First-principles data

At the r2SCAN (CP2K, on a learned potential's structure) level, Si diffusion via the O–Si⁴⁺–O path around site 13 in a-SiO2 with an O vacancy (∠Si–O–Si = 120°, 151°) shows a formation energy relative to the atom in crystalline Si of 4.52 eV, an energy change in the hop of 0.107 eV and a migration barrier of 1.31 eV.